DFT results

Within r2SCAN+rVV10, MgMnZn4Sn6Sb3As9 (space group No. 1) is found to have a ρ of 5.35 g cm⁻³, an energy relative to the most stable decomposition products of 47 meV/atom and a cohesive energy of the solid of 3.05 eV/atom.
Lu2Hf2WSi4 (space group Pnma) was studied in DFT-r2SCAN, where its ρ equals 10.39 g cm⁻³, its energy relative to the most stable decomposition products equals 2 meV/atom, its cohesive energy of the solid equals 6.12 eV/atom and its DOS at E_F equals 0.43 per eV per atom.
Pb2Sc4HfO12 (space group No. 2) was studied in DFT-r2SCAN, where its ρ equals 6.92 g cm⁻³ and its energy relative to the most stable decomposition products equals 28 meV/atom.
Within DFT-r2SCAN, HoOI (space group No. 129) is found to have a ρ of 7.04 g cm⁻³ and an energy relative to the most stable decomposition products of -126 meV/atom.
Mg4TiGe3As8 (space group No. 81) was studied in DFT-r2SCAN, where its ρ equals 4.02 g cm⁻³, its energy relative to the most stable decomposition products equals 85 meV/atom and its cohesive energy of the solid equals 3.29 eV/atom.
Within DFT-r2SCAN, NiSb2 (space group No. 58) is found to have a ρ of 7.92 g cm⁻³, an energy relative to the most stable decomposition products of -22 meV/atom, a cohesive energy of the solid of 3.44 eV/atom and a DOS at E_F of 0.42 per eV per atom. Experiment gives it a density of 8.01 g/cm³ (marcasite, from X-ray cell).
NaSc6HfTa2C6Cl6 (space group C2/m) was studied in DFT-r2SCAN, where its ρ equals 5.18 g cm⁻³, its cohesive energy of the solid equals 6.15 eV/atom and its DOS at E_F equals 0.139 per eV per atom.
Within OFR2, TiSi39C40 (space group No. 8) is found to have a ρ of 3.21 g cm⁻³.